Simulation summary

With r²SCAN, we obtain for silicon at the aluminum position complexed with scandium at the aluminum position in aluminum nitride (charge -1, C1 symmetry, atom: the defect's Si, with 3 N, 1 Al and 1 Sc as neighbours) an on-site force constant along the stiffest axis (all other atoms fixed) of 31.1 eV/Å², an on-site IFC (intermediate axis, other atoms fixed) of 25.5 eV/Å² and an on-site force constant along the softest direction (all other atoms fixed) of 11.8 eV/Å².

With r²SCAN+rVV10, we obtain for the ligand transfer F* + SiCl4 → Cl* + SiFCl3, which hands Cl to the added Zn atom (originally bonded to 5 F) on ZnF2(110) with one added ZnF2 unit (1.65 nm² cell) a Bader charge on the reacting F atom in the transition state of -0.78 e, a Bader charge on the reacting Si atom in the transition state of 3.01 e and a Bader charge on the reacting Cl atom in the transition state of -0.69 e.